Calculated properties

β-Si3N4, defect pair of a Si antisite on the N site and a B-for-Si substitution (Si_N–B_Si), N site with 3 Si ligands, mean bond length 1.74 Å, net spin moment 1 μB when the charge is -1 and 0 μB when it is -2, metastable geometry at charge -1 / DD-r2SCAN (remark: one charge is never the lowest (negative U); the same atoms are lower as another defect) / mass-weighted displacement ΔQ between charge states -1 and -2 2.58 amu^½ Å / largest atom displacement on changing charge state, -1/-2 0.42 angstrom
aluminum substituting for gallium near the interface of amorphous Al2O3 on amorphous InGaZnO4, z = 0.3 Å into a-InGaZnO4 (z = 0 at interface 2), bonding neighbors: 5 O / HSE06 (remark: one site in one model; a metastable level; the glass itself may hold the carrier; involves a charge at which the stack's own anions bond to each other; not converged with the cell's size; this method missed its lab check; includes rebonding) / mass-weighted displacement ΔQ between charge states +2 and +1 20.2 amu^½ Å
w-AlN, Al self-interstitial (Al_i), spin-polarized, total moment 0 μB at charge state +1 and 1 μB at charge state 0 / r2SCAN / mass-weighted displacement ΔQ between charge states +1 and 0 2.59 amu^½ Å / largest atom displacement on changing charge state, +1/0 0.38 angstrom
4H-SiC, defect pair of a H interstitial defect and a Cl-for-C substitution (H_i–Cl_C), k-type C site, M = 1 μB (q = +1), M = 0 μB (q = 0), metastable structure at q = 0 / HSE06 (remark: depends on the cell's size) / mass-weighted displacement ΔQ between charge states +1 and 0 1.05 amu^½ Å / largest atom displacement on changing charge state, +1/0 0.14 angstrom